First-principles data

At the HISS level, an O vacancy with added 2 F near the interface of amorphous Al2O3 on amorphous InGaZn4O7 (0.4 Å into the amorphous Al2O3 from interface 2) (remark: one site in one model; shallow levels aren't counted) shows a stable charge across the gap of amorphous InGaZn4O7 of 0.00 e.

According to HSE06-D3(BJ)//r²SCAN+rVV10 with a ωB97M-V cluster correction, the etch step (*O)Si(OH)3 + H2O(g) + NH3(g) → *OH + NH3(g) + Si(OH)4(g) (H2O breaking the last Si-O back bond, with NH3 as the proton's relay; once the site has reacted with 2 H2O) on (101) surface of α-cristobalite SiO2 with a single-silanol density of 4.9 nm⁻² (simulation box with 1.63 nm² in-plane area) (remark: r2SCAN+rVV10 missed its lab check on barriers) has an activation barrier (from the adsorbed state) of 1.20 eV, a transition-state energy (relative to the separated reactants) of -0.02 eV, a reverse barrier (from an intermediate) of 0.88 eV and an overall barrier (largest rise from any state to a later one, desorption included) of 1.93 eV.